Computed values

1. CH3C(CH)C(CH2)(CH3)O adsorbed on Ru(0001): RPBE//rev-vdW-DF2 (remark: the same calculation in rev-vdW-DF2 missed its lab check) ΔE$_{form}$ with CH$_{4}$, H$_{2}$O and H$_{2}$ gases as the energy reference 7.12 eV
2. V_O near the a-SiO$_{2}$/a-InGaZnO$_{4}$ interface, with the Fermi level at the a-InGaZnO$_{4}$ VBM and O$_{2}$ molecules as reference state, 6.3 Å into a-InGaZnO$_{4}$ from interface 2, bonds to 2 indium and 2 zinc: DFT-HSE06 (remark: one site in one model; not converged with the cell's size; not checked against measurements) ΔE$_{f}$, charge state 0 3.73 eV
3. Ru(CH$_{3}$C(CH$_{2}$)CH$_{3}$)Cl$_{3}$ on the Al termination of RuAl(100): r2SCAN+rVV10//rev-vdW-DF2 (remark: the same calculation in rev-vdW-DF2 missed its lab check) energy of formation from Ru(s), CH$_{4}$(g), HCl(g) and H$_{2}$(g) -1.30 eV
4. CH$_{3}$C(CH)CH/Mo(321) adsorption system: r2SCAN+rVV10//rev-vdW-DF2 (remark: the same calculation in rev-vdW-DF2 missed its lab check) formation energy referenced to gas-phase CH$_{4}$ and H$_{2}$ 2.26 eV
5. Cl_O in low-density a-InGaZnO$_{4}$ (4.75 g/cm³), Fermi energy at the conduction band edge, ½Cl$_{2}$ and ½O$_{2}$ reference states, O site formerly bound to Ga (1.83 Å), Zn (2.00 Å), In (2.06 Å): DFT-r2SCAN (remark: a learned potential made the glass; not checked against measurements; one site in one model) ΔE$_{f}$ (charge +1) 1.49 eV
6. V_O near the a-HfO$_{2}$/a-InGa$_{3}$Zn$_{2}$O$_{8}$ interface, site with 1 Ga, 1 In and 1 Zn neighbors in amorphous InGa$_{3}$Zn$_{2}$O$_{8}$, 2.6 Å away from interface 2, electron chemical potential at the a-InGa$_{3}$Zn$_{2}$O$_{8}$ VBM, with respect to O$_{2}$ molecules: DFT-HSE06 (remark: one site in one model; not converged with the cell's size; a lower structure may be missing; not checked against measurements) ΔE$_{f}$, charge state +2 -1.97 eV
7. amorphous indium gallium oxide (3:1 In:Ga) with one O replaced by N, O site with original O–In bond lengths of 2.15, 2.16, 2.17 and 2.21 Å, E$_{F}$ at the CBM, referenced to ½N$_{2}$ and ½O$_{2}$: DFT-r2SCAN (remark: a learned potential made the glass; not checked against measurements, and a related check on crystals missed; one site in one model) ΔE$_{f}$ (charge -1) 4.13 eV
8. F at an interstitial site in amorphous In-Ga-Zn oxide (In:Ga:Zn = 4:2:3 at. ratio), site occupied as fluoride at defect charge -1, F lying 2.03 Å from one Zn and 2.16 and 2.30 Å from two In cations, electron chemical potential at the CBM, ½F$_{2}$ reference state: DFT-HSE06 (remark: a learned potential made the glass; not checked against measurements; one site in one model) ΔE$_{f}$ (charge -1) -3.73 eV
9. SiHI2 adsorbed on Mo/Si-terminated tetragonal MoSi2(110): r2SCAN+rVV10//rev-vdW-DF2 (remark: the same calculation in rev-vdW-DF2 missed its lab check; some starts fell apart, so it may be short-lived) ΔE$_{form}$ with HI, SiH$_{4}$ and H$_{2}$ gases as the energy reference -3.90 eV
10. AlH2Cp adsorbed on Al-terminated Al3Ta(110): rev-vdW-DF2 (remark: this method missed its lab check) formation energy (against AlH2Cp(g)) -2.50 eV, formation energy relative to Al(s), CH$_{4}$(g) and H$_{2}$(g) 4.08 eV
11. interstitial O$_{2}$ in a-Ga$_{2}$O$_{3}$, E$_{F}$ = E$_{CBM}$, with respect to O$_{2}$(g), site bordering a void, geometry at charge 0: spin-triplet O$_{2}$, both O atoms without metal bonds: HSE06 (relaxed in HSE06) (remark: a learned potential made the glass; not checked against measurements, and a related check on crystals missed; without dispersion; one site in one model) ΔE$_{f}$ (charge 0) 0.14 eV, ΔE$_{f}$ (charge -1) -0.05 eV, ΔE$_{f}$ (charge -2) -0.87 eV
12. CH$_{2}$CHCH$_{2}$/PtSi(011), Si-terminated, axes b < a < c: optB88-vdW//rev-vdW-DF2 (remark: the same calculation in rev-vdW-DF2 missed its lab check) formation energy referenced to gas-phase CH$_{4}$ and H$_{2}$ 1.76 eV
13. SiIN(C(CH3)(NCH3))(CH3) adsorbed on Si-terminated MnP-type RhSi(011) (axes b < a < c): RPBE//rev-vdW-DF2 (remark: the same calculation in rev-vdW-DF2 missed its lab check) ΔE$_{f}$ (references: CH$_{4}$(g), NH$_{3}$(g), SiH$_{4}$(g), HI(g), H$_{2}$(g)) 3.19 eV
14. Si vacancy near the interface of SiO2 on 4H-SiC(11-20), 0.7 Å into the 4H-SiC from interface 2, at a site bonded to 3 C + 1 O, Fermi level at the VBM of 4H-SiC, against Si: HISS (remark: one site in one model; the defect moves or rebonds away from this site; includes a wider rearrangement of the stack; probably a metastable form; not checked against measurements) ΔE$_{f}$, charge state -2 9.97 eV
15. Ru(tmm)(CO)2 adsorbed on Ru/Si-terminated CsCl-type RuSi(110), tmm: trimethylenemethane: RPBE//rev-vdW-DF2 (remark: the same calculation in rev-vdW-DF2 missed its lab check) energy of formation from Ru(s), CH$_{4}$(g), H$_{2}$O(g) and H$_{2}$(g) 8.57 eV
16. Al(iPr-amd)(CH3) adsorbed on Al/Ni-terminated NiAl(110), iPr-amd: N,N'-diisopropylacetamidinate: optB88-vdW//rev-vdW-DF2 (remark: the same calculation in rev-vdW-DF2 missed its lab check) energy of formation from Al(s), CH$_{4}$(g), NH$_{3}$(g) and H$_{2}$(g) 4.29 eV
17. SiBrI adsorbed on Si-terminated C54-TiSi2(111): rev-vdW-DF2 (remark: this method missed its lab check; some starts fell apart, so it may be short-lived) reaction energy of formation from gaseous HBr, SiH$_{4}$, HI and H$_{2}$ -2.28 eV
18. Al(Me-amd)(CH3) adsorbed on Cu(111), Me-amd: N,N'-dimethylacetamidinate: optB88-vdW//rev-vdW-DF2 (remark: the same calculation in rev-vdW-DF2 missed its lab check) energy of formation from Al(s), CH$_{4}$(g), NH$_{3}$(g) and H$_{2}$(g) 2.35 eV
19. amorphous indium zinc oxide (5:1 In:Zn) with one O replaced by N, averaged across sites, E$_{F}$ at the CBM, relative to half the N$_{2}$ and half the O$_{2}$ energies: DD-PBE0 (remark: a learned potential made the glass; not checked against measurements, and a related check on crystals missed) ΔE$_{f}$ (charge +1) 5.03 eV, ΔE$_{f}$ (charge -1) 4.24 eV
20. F_O in amorphous In-Ga-Zn-O (In:Ga:Zn = 3:1:2), O site with bonds to Zn (1.93, 1.94 Å) and In (2.05 Å) before defect formation, ε$_{F}$ at the CBM, μ = ½E(F$_{2}$) and ½E(O$_{2}$): DFT-r2SCAN (remark: a learned potential made the glass; not checked against measurements; one site in one model; in a larger cell the conduction band may take its electrons) ΔE$_{f}$ (charge -1) 0.87 eV
21. CH$_{3}$C(O)CHC(CH$_{2}$)O adsorbed on the Si-terminated NiSi$_{2}$(111) surface: r2SCAN+rVV10//rev-vdW-DF2 (remark: the same calculation in rev-vdW-DF2 missed its lab check) ΔE$_{form}$ with CH$_{4}$, H$_{2}$O and H$_{2}$ gases as the energy reference 4.90 eV
22. amorphous indium zinc oxide (1:1 In:Zn) with one O replaced by Cl, averaged across sites, E$_{F}$ at the CBM, relative to half the Cl$_{2}$ and half the O$_{2}$ energies: DFT-HSE06 (remark: a learned potential made the glass; not checked against measurements; the sites that gave a value needn't be typical; some sites trap no further electrons; some of its traps are shallow in r2SCAN, and may ionise in a larger cell) ΔE$_{f}$ (charge -1) 3.31 eV
23. surface-bound AlCl4 on aluminum-terminated Al3Ti(110): r2SCAN+rVV10//rev-vdW-DF2 (remark: the same calculation in rev-vdW-DF2 missed its lab check; some starts fell apart, so it may be short-lived) formation energy relative to Al(s), HCl(g) and H$_{2}$(g) -6.38 eV
24. amorphous indium zinc oxide (2:1 In:Zn) with one O replaced by F, relative to half a molecule each of F$_{2}$ and O$_{2}$, electron chemical potential at the CBM, O site originally bonded to In at 2.09, 2.09 and 2.12 Å: HISS (remark: a learned potential made the glass; not checked against measurements; one site in one model) ΔE$_{f}$ (charge +1) -1.43 eV